{"compound": "InBi", "space_group": "P-6m2, No. 187", "system": "-1% uniaxial strain along [0001]", "method": "PBEsol", "remark": "doubtful: the k-mesh, or the interpolation on it, may be too coarse", "density of states within about 0.2 eV of the Fermi level [states/eV per atom]": 0.548}